Ta2MoO8 (Cmmm, no. 65) was studied in PET-OMAD-S (machine-learned potential), where its modulus of rigidity (Hill average) equals 73.07 GPa and its E_Hill equals 197.4 GPa.
PbGePAs (R3m, no. 160) was studied in DFT-LDA, where its formation energy from the elements equals 0.2 eV per atom.
Within PET-OMAD-S (machine-learned potential), Ruddlesden-Popper Sr2MoO4 (at 2 GPa) is found to have a cell volume per atom of 14 Å3/atom.
Within GGA-PBEsol, RuCo (Pm, no. 6) (-0.75% biaxial strain in the (001) plane) is found to have a net magnetization of 0.4 μB/atom.